Simulation summary

AlBN2, (11-20) slab, film thickness ~9 Å, {110}-oriented with respect to the parent cubic axes by PBE+D3(BJ) => conduction band minimum below the vacuum level 2.55 eV